Compound; Symmetry; System; expt.; Method; Remark; Result
CaSnTe2; P4/mmm; (001) plane strained biaxially by -1.5%; -; r2SCAN; -; "energy difference ΔE with respect to the unstrained lattice 5.615 meV/atom; mean biaxial stress (tension positive) -1.886 GPa"
AgZn2InS4; I-42m; -; -; HISS; -; "computed E_g (direct) 2.758 eV; m_h* (harmonic average over directions) 0.453 m_e"
Ca6Se4S; C2; -; -; r2SCAN; doubtful; m_e* 0.59 m_e
KBaSeCl; P4/mmm; -; -; PBEsol; -; m_e* 0.45 m_e
BaSrTiNbO6; F-43m; -; -; PBEsol; -; computed energy band gap 0.00 eV
HfZrS3Te; P3m1; +1.5% biaxial strain in the (0001) plane; -; HSE06+D3(BJ); -; "N(E) within ~0.2 eV of E_F 0.117 states/eV per atom; energy difference ΔE with respect to the unstrained lattice 4.828 meV/atom; mean biaxial stress (tension positive) 2.103 GPa"
Rb2YScSe4; P2/m; +1.2% uniaxial strain parallel to [001]; -; HSE06; -; computed E_g (direct) 2.525 eV
CaRuO4; I4_1/a; -; -; r2SCAN; -; largest local spin magnetic moment μ_spin 0.906 Bohr magnetons
B1 NaCl; -; (110) plane strained biaxially by +2.4%; "unstrained NaCl (Fm-3m): exciton binding energy 0.8 eV (298 K, optical absorption); unstrained NaCl (rock salt, Fm-3m): refractive index 1.52 (infrared window)"; G0W0+BSE; -; "E_B of the lowest-lying direct exciton 0.862 eV; energy of the first bright exciton 7.026 eV; n(589 nm) with excitonic effects 1.660"
Cd3Pt4Hg; I4/mmm; -; -; r2SCAN; -; N(E) within ~0.2 eV of E_F 0.249 states/eV per atom
YCd2BiO6; R3; -; -; r2SCAN; without LO-TO splitting; top zone-centre optical mode 634 1/cm
Y2ZnAl; Immm; -; -; SG4; -; N(E) within ~0.4 eV of E_F 0.635 states/eV per atom
SrCaZnAs2; Cmc2_1; (100) plane strained biaxially by +0.8%; -; r2SCAN; -; "energy difference ΔE with respect to the unstrained lattice 0.897 meV/atom; mean biaxial stress (tension positive) 0.710 GPa"
Rb2PBr5; I4mm; -; -; BLYP+D3(BJ); without LO-TO splitting; top zone-centre optical mode 353 1/cm
In3AlP2As2; R3m; -; -; r2SCAN; doubtful; c-axis component of the lattice thermal conductivity tensor at 300 K 15.96 W/(m·K)
Fe5NiGa2; I4/mmm; (100) plane strained biaxially by -2%; -; r2SCAN; -; "N(E) within ~0.2 eV of E_F 0.524 states/eV per atom; degree of spin polarisation around E_F -60.23 %; largest local spin magnetic moment μ_spin 2.657 Bohr magnetons; energy difference ΔE with respect to the unstrained lattice 11.47 meV/atom; mean biaxial stress (tension positive) -8.090 GPa"